{"compound": "monoclinic SnPb₅Se₆", "space_group": "C2/m, #12", "system": "(010) surface, 12.9 Å thick layer", "method": "DFT (PBEsol)", "valence band maximum below the vacuum level [eV]": 4.4}
{"compound": "zinc-blende aluminum arsenide", "system": "(110) surface, 8.1 Å thick layer", "method": "PBE+D3(BJ)", "valence band maximum below the vacuum level [eV]": 5.3, "experiment": "AlAs (F-43m): ionisation energy = 6 eV"}